Computed values

At the PBEsol level, GaTiZn (P-6m2) shows an elastic Debye temperature of 477.1 K.